Calculated properties

Cu2CN2 (space group I4/mmm) by PBEsol (remark: doubtful: the gap is so narrow that the bands may be inverted) → electron effective mass m* 0.68 m_e
MoPtSe$_2$Te$_2$ (space group #156) by rev-vdW-DF2 (remark: doubtful) → D(E) averaged from about 0.2 eV below to about 0.2 eV above E$_F$ 0.333 states/eV per atom
B20 RuSi, under biaxial strain of +1.5% in the (110) plane by MACE-MPA-0 (machine-learned potential) → strain-induced change in total energy 7.142 meV atom⁻¹, mean in-plane stress σ$_∥$ (positive = tensile) 5.474 GPa
GeO$_4$Zr (space group #115) by LDA (remark: doubtful) → mean clamped-ion dielectric constant 5.977, n$_{avg}$ (long-wavelength limit, mean over directions) 2.445
Cu3Au-type MnPt$_3$, collinear AFM, moments changing sign from one (110) plane to the next by PBE → theoretical density 17.55 g/cm^3, mean nearest-neighbor separation 2.777 Å
Co$_3$Ni$_3$Pd$_2$ (space group #6) by EAM (force field) → lowest optical-branch frequency at the BZ center (negative for an imaginary mode) 72.70 cm⁻¹
SSeSn, nanosheet, +1.6% in-plane biaxial strain by PBEsol (remark: without LO-TO splitting) → highest Γ-point phonon frequency 316 cm⁻¹
ordered Ge$_{0.9375}$Si$_{0.0625}$ (space group #156), under biaxial strain of +1.2% in the (0001) plane by PBE → mean in-plane stress σ$_∥$ (positive = tensile) 1.631 GPa
Mg2HgZnO4 (space group P4/mmm), +1% biaxial strain in the (100) plane by r2SCAN → D(E) averaged from about 0.2 eV below to about 0.2 eV above E$_F$ 0.077 states/eV per atom, strain-induced change in total energy 0.812 meV atom⁻¹, mean in-plane stress σ$_∥$ (positive = tensile) 1.467 GPa
ordered LiTa$_{0.5}$Nb$_{0.5}$O$_3$ (space group #148), under biaxial strain of +3.6% in the (0001) plane by PBE0@PBE → calculated E$_{gap}$ 5.2 eV
CuLaOSe (space group #129) by PBEsol (remark: without LO-TO splitting) → highest Γ-point phonon frequency 437 cm⁻¹
NbSSe (space group #160) by GFN1-xTB (tight binding) → D(E) averaged from about 0.2 eV below to about 0.2 eV above E$_F$ 1.435 states/eV per atom, mean magnitude of the group velocity on the Fermi surface 1.217 10⁵ m/s, VRH shear modulus G 25.80 GPa, VRH-averaged elastic modulus E 68.82 GPa, elastic constant C$_{11}$ 89.93 GPa, elastic constant C$_{12}$ 45.49 GPa
Cl$_8$CuSbSn$_2$ (space group #99) by rev-vdW-DF2 → a 5.235 Å, unit cell dimension c 11.78 Å, theoretical density 3.633 g/cm^3, mean nearest-neighbor separation 2.595 Å
HgMoTa$_2$ (space group #225), P = 4 GPa by PBE → calculated E$_{gap}$ 0.0 eV
AlB$_5$N$_3$P$_3$ (space group #156) by rev-vdW-DF2 → ΔE$_f$ 0.1 eV/atom
HfO$_4$W (space group #14), +1% uniaxial deformation along [010] by PBE → mean atomic volume 12 Å^3/atom